DFT results

PET-OMAD-S (machine-learned potential) run on Rh₆MgSiAs₃ (P6̄m2) finished: B0 = 189 GPa
PBEsol run on LaScV2O8 (I-4m2) finished: B0 = 127 GPa